DFT results

Calculations on the (11-20) surface plane of ordered SnSe0.5Te0.5 (space group R-3m, #166) (8.6 Å thick) with DFT-PBE yield an E_vac − E_VBM of 4.5 eV.